First-principles data

Within r²SCAN, Y2Ag2TeSe3 (Cm, monoclinic) is found to have an electron effective mass m* of 0.41 mₑ. Within r²SCAN, MgCd5Se2Te4 (P3m1, trigonal) is found to have an electron effective mass m* of 0.12 mₑ. Al3As2P (P3m1, trigonal) was studied in TASK, where its electron effective mass m* equals 0.31 mₑ. Within HSE06, BeHg2ZnTe4 (Pmm2, orthorhombic) is found to have an electron effective mass m* of 0.09 mₑ. Within HSE06, Cd3Al2GaSb3Te3 (Cm) is found to have an electron effective mass m* of 0.08 mₑ. CuAgAl2C2O2Cl8 (P1, triclinic) was studied in HSE06+D3(BJ) (remark: doubtful), where its electron effective mass m* equals 2.87 mₑ. Li3WO3F3 (R3, rhombohedral) was studied in r²SCAN (remark: doubtful), where its electron effective mass m* equals 5.80 mₑ. Within TASK, gallium arsenate (I-4, tetragonal) is found to have an electron effective mass m* of 0.61 mₑ. Pb2MgSSe2 (Imm2, orthorhombic) was studied in PBEsol, where its electron effective mass m* equals 0.20 mₑ. MgLu2SnO6 (R-3) was studied in r²SCAN, where its electron effective mass m* equals 0.38 mₑ. Within r2SCAN+D4, ordered Al0.25Ga0.75Se2 (P1, triclinic) is found to have an electron effective mass m* of 0.34 mₑ. Within r²SCAN, InAl2As2Sb (Pm, monoclinic) is found to have an electron effective mass m* of 0.12 mₑ. PbGeO4 (P21/c, monoclinic) was studied in HSE06, where its electron effective mass m* equals 0.14 mₑ. In4AlSb3As2 (Imm2) was studied in r²SCAN (remark: doubtful: the gap is so narrow that the bands may be inverted), where its electron effective mass m* equals 0.02 mₑ. zinc cyanamide (R-3m, rhombohedral) was studied in MGGAC (remark: doubtful), where its electron effective mass m* equals 0.66 mₑ. Within PBEsol, MgGeN2 (P63/mmc) (remark: doubtful: the gap is so narrow that the bands may be inverted) is found to have an electron effective mass m* of 0.17 mₑ.